crystal; space group; case; theory; remark; result
SrBaGeAs2; P21; +1.5% biaxial strain in the (001) plane, other dimensions held; PBEsol; -; average electron effective mass 0.47 m₀
Cu2AuAsSe4; P-42m; -; AM05; -; density of electronic states g(E) within roughly 0.2 eV on either side of the Fermi level 0.613 states/eV per atom
CH7F5N6O2S; P-1; at 1 GPa; HSE06+D3(BJ); doubtful; average electron effective mass 8.81 m₀
SnVO2; R-3m; -; HSE06; -; calculated bandgap 0.00 eV